Calculated properties

Formula & Symmetry & System & Theory & Remark & Result \\
\hline
LiNi2Zr2 & P4/mbm, #127 & - & r2SCAN meta-GGA & - & E_f -0.26 eV/atom \\
Al3CuCo2(101) surface & P4/mmm, #123 & 10.8 Å thin film & HSE12s & doubtful: the cells may be in different spin or electronic states, so their differences needn't come from the stated change & DOS within ~0.2 eV of EF 0.244 states/eV per atom \\
Zn2ZrSc(110) surface & Fm-3m, #225 & 11.6 Å thin film & r2SCAN meta-GGA & - & surface formation energy 1.56 J/m^2 \\
FeInB2O6 & R-3, #148 & Hg-on-In substitution (Hg_In), substitution level 1/7 & DFT-LDA & not the ground state; doubtful: the moment doesn't fit the electron count, so bands are partly filled on this k-mesh & net spin magnetization integrated over the cell 30.47 μB; maximum spin magnetic moment on a single atom 3.917 μB \\
HfN & P63/mmc & - & r2SCAN meta-GGA & - & DOS within ~0.2 eV of EF 0.252 states/eV per atom \\
Al4CdSbAs3Se & Pm, #6 & - & HSE06 hybrid DFT & - & calculated band gap 1.58 eV \\
MoTi3(110) surface & Imma, #74 & 9.0 Å thin film & optB88-vdW & - & electron work function 4.00 eV \\
Zn2MoZr3 & Cmmm, #65 & - & r2SCAN meta-GGA & - & mass per unit volume 7.473 g/cm3; average nearest-neighbor distance 2.847 Å; a-axis length 4.694 Å; cell parameter along the b axis 13.88 Å; lattice parameter c 3.414 Å; Zr–neighbour distance averaged over the 14 closest atoms 3.080 Å \\
Y2Co3AlGe4 & P-4m2 & neutral Ge-on-Co antisite (5-fold site), 30-atom cell & r2SCAN meta-GGA & - & DOS within ~0.4 eV of EF 0.485 states/eV per atom; DOS spin polarization near EF -15.02 %; net spin magnetization integrated over the cell 1.052 μB; maximum spin magnetic moment on a single atom 0.470 μB \\
Sn3S3Se2Te & Cm, #8 & - & DFT-LDA & doubtful: it includes the strain energy of another functional's geometry & E_f -0.32 eV/atom \\
Ti5Co4Cu & P4/mmm & (110) surface, 6.2 Å film & DFT (PBEsol) & - & DOS within ~0.2 eV of EF 0.810 states/eV per atom; DOS spin polarization near EF 4.74 %; maximum spin magnetic moment on a single atom 0.218 μB \\
CuV4Te8(001) surface & F-43m, #216 & 16.1 Å thin film & HSE06 hybrid DFT & doubtful: it includes the strain energy of another functional's geometry & surface formation energy 0.36 J/m^2 \\
GaGeO3 & P-31m, #162 & - & DFT-LDA & - & hole effective mass (harmonic mean over directions) 0.874 m0 \\
MoSc5N6 & C2/m, #12 & O-on-N substitution (O_N) (site 2 of 2), substitution level 1/18 & DFT (PBEsol) & - & DOS within ~0.4 eV of EF 0.356 states/eV per atom \\
ZrPdSi & Pnma & Sn substituting for Pd, 1 in 8 & MS1 & doubtful: it includes the strain energy of another functional's geometry & ΔE_sub 2.74 eV \\
AgPd8Te2(100) surface & C2/m, #12 & 13.8 Å thin film & r2SCAN meta-GGA & - & electron work function 4.72 eV \\
Pb3Ga3Ge2SbO14 & P321 & - & DD-r2SCANH & - & calculated largest eigenvalue gap in the neighborhood of the Fermi level 4.752 eV; calculated energy of the lowest unoccupied state relative to the highest occupied state 4.752 eV \\
LaMg4Ca3(110) surface & P4/mmm, #123 & 5.5 Å thin film & r2SCAN meta-GGA & - & average nearest-neighbor distance 3.291 Å; separation of the film's two opposite outermost atomic planes 3.594 Å; minimum interatomic distance 3.264 Å \\
Zr3N2 & R3m, #160 & - & DFT (PBEsol) & without LO-TO splitting & highest optical phonon frequency at Γ 519 cm⁻¹ \\
Pd3Cu & - & (0001) film, about 9 Å thick, with Mn for the outermost Cu & r2SCAN meta-GGA & - & magnetization M 0.75 μ_B/atom \\
BaHBrCl & Pm & - & HSE06 hybrid DFT & doubtful: it includes the strain energy of another functional's geometry & ΔE_mix vs. P2/m BaHBr2 and P2/m BaHCl2 12.18 meV/atom \\
ZnPb3STeSe2 & Amm2, #38 & - & PET-OMAD-S (machine-learned potential) & - & Debye temperature (elastic) 145.7 K \\
InAgCa2 & Pmma, #51 & - & DFT (PBEsol) & - & minimum optical phonon frequency ω_min at the Γ point (imaginary modes negative) 26.32 cm⁻¹ \\
CoMn2(001) surface & I4_1/amd, #141 & 20.8 Å thin film & DFT (PBEsol) & not the ground state; doubtful & magnetization M 0.24 μ_B/atom \\
Pb2SrF6 & Immm, #71 & - & HSE06 hybrid DFT & - & calculated smallest direct gap 6.251 eV \\
Ag4YMg8 & C2/m, #12 & neutral Ag vacancy (V_Ag), 26-site supercell & HSE06 hybrid DFT & - & DOS within ~0.4 eV of EF 0.449 states/eV per atom \\
RbKMnF6 & F-43m & (110) surface, 11.8 Å film & DFT (PBEsol) & - & surface formation energy 0.15 J/m^2 \\
L12 Ni3Pt(311) surface & - & 5.4 Å thin film & HISS & doubtful: it includes the strain energy of another functional's geometry & surface formation energy 1.47 J/m^2 \\
La3SbO3 & C2/m, #12 & Ge-on-Sb substitution (Ge_Sb), x_Ge = 16.7% & DFT (PBEsol) & - & calculated largest eigenvalue gap in the neighborhood of the Fermi level 0.397 eV; calculated energy of the lowest unoccupied state relative to the highest occupied state 0.000 eV \\
AlIr5 & Cmmm, #65 & - & vdW-DF3-opt1 & - & DOS within ~0.4 eV of EF 0.881 states/eV per atom \\
Ti3Si2 & P4/mbm, #127 & neutral Ti vacancy (V_Ti) (6-fold site), in the titanium-rich limit, using a cell of 30 atoms & HSE06 hybrid DFT & doubtful: it includes the strain energy of another functional's geometry & E_f 3.88 eV \\
Al3CoNb2 & P6_3/mmc, #194 & - & r2SCAN-L & doubtful: it includes the strain energy of another functional's geometry & E_f -0.49 eV/atom \\